crystal, space group, case, method, result
Y3Pd2Zn, P4/mmm, "Co substituting for Pd, 1 in 8", WC, density of states within about 0.4 eV of the Fermi level 0.721 states/eV per atom
V2Ru, Cmcm, "(010) surface, 12.6 Å film", PBEsol, work function 4.66 eV
Pd2Au, I4/mmm, "B(i)^0, 27-site supercell", MS-PBEl, density of states within about 0.4 eV of the Fermi level 1.000 states/eV per atom
Ti3TaNb2GeSi2, Amm2, -, HSE06, longitudinal speed of sound in a polycrystal 6.508 km/s; transverse speed of sound in a polycrystal 3.616 km/s; elastic Debye temperature 477.5 K